Simulation summary

r²SCAN+rVV10 shifted to the HSE06 gap predicts that CsPaOBr4 (space group C2/m) has a direct optical absorption onset E_onset at 1 μm⁻¹ of 4.05 eV, a computed absorption onset relative to the band gap of 0.35 eV, a direct optical absorption onset E_onset at 10 μm⁻¹ of 4.24 eV, an optical absorption coefficient for vertical transitions at a wavelength of 589 nm of 0.00 per μm and a theoretical maximum power conversion efficiency of a 0.5 μm thick solar cell from direct absorption of 0.0 %.

r²SCAN+rVV10 shifted to the HSE06 gap predicts that HgV2O2F8 (space group P-1) has a direct optical absorption onset E_onset at 1 μm⁻¹ of 5.09 eV, a computed absorption onset relative to the band gap of 0.21 eV, a direct optical absorption onset E_onset at 10 μm⁻¹ of 5.32 eV, an optical absorption coefficient for vertical transitions at a wavelength of 589 nm of 0.00 per μm and a theoretical maximum power conversion efficiency of a 0.5 μm thick solar cell from direct absorption of 0.0 %.

r²SCAN shifted to the HSE06 gap+SOC gives UO2Cl2·H2O (space group P2_1/m) a direct optical absorption onset E_onset at 1 μm⁻¹ of 3.90 eV, a computed absorption onset relative to the band gap of 0.10 eV, a direct optical absorption onset E_onset at 10 μm⁻¹ of 4.25 eV, an optical absorption coefficient for vertical transitions at a wavelength of 589 nm of 0.00 per μm and a theoretical maximum power conversion efficiency of a 0.5 μm thick solar cell from direct absorption of 0.1 %.

r²SCAN+rVV10 shifted to the HSE06 gap predicts that Ba6TeSe5 (space group C2/m) has a direct optical absorption onset E_onset at 1 μm⁻¹ of 2.90 eV, a computed absorption onset relative to the band gap of 0.25 eV, a direct optical absorption onset E_onset at 10 μm⁻¹ of 3.20 eV, an optical absorption coefficient for vertical transitions at a wavelength of 589 nm of 0.00 per μm and a theoretical maximum power conversion efficiency of a 0.5 μm thick solar cell from direct absorption of 5.2 %.

r²SCAN shifted to the HSE06 gap predicts that Li2Ca2Si2O7 (space group P6_122) has a direct optical absorption onset E_onset at 1 μm⁻¹ of 7.13 eV, a computed absorption onset relative to the band gap of 0.52 eV, a direct optical absorption onset E_onset at 10 μm⁻¹ of 7.90 eV, an optical absorption coefficient for vertical transitions at a wavelength of 589 nm of 0.00 per μm and a theoretical maximum power conversion efficiency of a 0.5 μm thick solar cell from direct absorption of 0.0 %.

r²SCAN+rVV10 shifted to the HSE06 gap gives Fr2Li3Br5 (francium lithium bromide) (space group C2/m) a direct optical absorption onset E_onset at 1 μm⁻¹ of 5.44 eV, a computed absorption onset relative to the band gap of 0.12 eV, a direct optical absorption onset E_onset at 10 μm⁻¹ of 6.62 eV, an optical absorption coefficient for vertical transitions at a wavelength of 589 nm of 0.00 per μm and a theoretical maximum power conversion efficiency of a 0.5 μm thick solar cell from direct absorption of 0.0 %.

r²SCAN shifted to the HSE06 gap gives CsLiGd2O4 (cesium lithium gadolinium oxide) (space group Cmcm) a direct optical absorption onset E_onset at 1 μm⁻¹ of 5.29 eV, a computed absorption onset relative to the band gap of 0.38 eV, a direct optical absorption onset E_onset at 10 μm⁻¹ of 5.56 eV, an optical absorption coefficient for vertical transitions at a wavelength of 589 nm of 0.00 per μm and a theoretical maximum power conversion efficiency of a 0.5 μm thick solar cell from direct absorption of 0.0 %.

r²SCAN shifted to the HSE06 gap predicts that KSr(BH4)3 (space group Pna2_1) has a direct optical absorption onset E_onset at 1 μm⁻¹ of 7.49 eV, a computed absorption onset relative to the band gap of 0.06 eV, a direct optical absorption onset E_onset at 10 μm⁻¹ of 7.68 eV, an optical absorption coefficient for vertical transitions at a wavelength of 589 nm of 0.00 per μm and a theoretical maximum power conversion efficiency of a 0.5 μm thick solar cell from direct absorption of 0.0 %.

r²SCAN+rVV10 shifted to the HSE06 gap gives RbLiBeTe2 (rubidium lithium beryllium telluride) (space group I-4m2) a direct optical absorption onset E_onset at 1 μm⁻¹ of 3.14 eV, a computed absorption onset relative to the band gap of 0.26 eV, a direct optical absorption onset E_onset at 10 μm⁻¹ of 3.60 eV, an optical absorption coefficient for vertical transitions at a wavelength of 589 nm of 0.00 per μm and a theoretical maximum power conversion efficiency of a 0.5 μm thick solar cell from direct absorption of 3.5 %.

r²SCAN shifted to the HSE06 gap predicts that Li4GdSbO6 (space group C2) has a direct optical absorption onset E_onset at 1 μm⁻¹ of 5.12 eV, a computed absorption onset relative to the band gap of 0.21 eV, a direct optical absorption onset E_onset at 10 μm⁻¹ of 5.93 eV, an optical absorption coefficient for vertical transitions at a wavelength of 589 nm of 0.00 per μm and a theoretical maximum power conversion efficiency of a 0.5 μm thick solar cell from direct absorption of 0.0 %.

r²SCAN shifted to the HSE06 gap gives Zn3BeO4 (zinc beryllium oxide) (space group Pmn2_1) a direct optical absorption onset E_onset at 1 μm⁻¹ of 3.54 eV, a computed absorption onset relative to the band gap of 0.05 eV, a direct optical absorption onset E_onset at 10 μm⁻¹ of 4.35 eV, an optical absorption coefficient for vertical transitions at a wavelength of 589 nm of 0.00 per μm and a theoretical maximum power conversion efficiency of a 0.5 μm thick solar cell from direct absorption of 1.1 %.

r²SCAN+rVV10 shifted to the HSE06 gap predicts that C17H13F4NO (space group P-1) has a direct optical absorption onset E_onset at 1 μm⁻¹ of 3.61 eV, a computed absorption onset relative to the band gap of 0.01 eV, a direct optical absorption onset E_onset at 10 μm⁻¹ of 3.61 eV, an optical absorption coefficient for vertical transitions at a wavelength of 589 nm of 0.00 per μm and a theoretical maximum power conversion efficiency of a 0.5 μm thick solar cell from direct absorption of 0.9 %.

r²SCAN shifted to the HSE06 gap predicts that Li4SBr2 (space group P4_122) has a direct optical absorption onset E_onset at 1 μm⁻¹ of 4.58 eV, a computed absorption onset relative to the band gap of 0.39 eV, a direct optical absorption onset E_onset at 10 μm⁻¹ of 5.93 eV, an optical absorption coefficient for vertical transitions at a wavelength of 589 nm of 0.00 per μm and a theoretical maximum power conversion efficiency of a 0.5 μm thick solar cell from direct absorption of 0.0 %.

r²SCAN+rVV10 shifted to the HSE06 gap predicts that La2NIBr2 (space group C2/m) has a direct optical absorption onset E_onset at 1 μm⁻¹ of 2.96 eV, a computed absorption onset relative to the band gap of 0.26 eV, a direct optical absorption onset E_onset at 10 μm⁻¹ of 4.10 eV, an optical absorption coefficient for vertical transitions at a wavelength of 589 nm of 0.00 per μm and a theoretical maximum power conversion efficiency of a 0.5 μm thick solar cell from direct absorption of 4.6 %.

r²SCAN shifted to the HSE06 gap gives La4Ge3S12 (space group R3c) a direct optical absorption onset E_onset at 1 μm⁻¹ of 3.15 eV, a computed absorption onset relative to the band gap of 0.14 eV, a direct optical absorption onset E_onset at 10 μm⁻¹ of 3.77 eV, an optical absorption coefficient for vertical transitions at a wavelength of 589 nm of 0.00 per μm and a theoretical maximum power conversion efficiency of a 0.5 μm thick solar cell from direct absorption of 2.9 %.

r²SCAN shifted to the HSE06 gap+SOC gives Cs3Sr2PbBr9 (cesium strontium lead bromide) (space group P-3m1) a direct optical absorption onset E_onset at 1 μm⁻¹ of 4.16 eV, a computed absorption onset relative to the band gap of 0.08 eV, a direct optical absorption onset E_onset at 10 μm⁻¹ of 4.22 eV, an optical absorption coefficient for vertical transitions at a wavelength of 589 nm of 0.00 per μm and a theoretical maximum power conversion efficiency of a 0.5 μm thick solar cell from direct absorption of 0.0 %.